Calculated properties

r2SCAN+rVV10 gives Al_3 on β-Si₃N₄(10-10) (4.5 NH₂ nm⁻² and 4.5 NH nm⁻²) (most stable configuration found, no reaction with the surface) (remark: this method missed its lab check; may include a change of the surface itself; an atom lies within the surface; the flat form isn't level) a ΔE for detaching one adatom to infinite separation on the surface of 1.82 eV.